inward diffusion of Cl at the Si/Ti-terminated C54-TiSi2(131) surface, axes a < b < c, 1.4 Cl atoms/nm², from its most stable site on the surface to that 2.15 to 4.3 Å deep / rev-vdW-DF2 (remark: not checked against measurements; rough, as the saddle is mainly a motion of other atoms; the saddle leads to a state with a displaced host atom) / zero-point correction to the barrier 0.01 eV / rate prefactor (300 °C) 3.9e+11 s⁻¹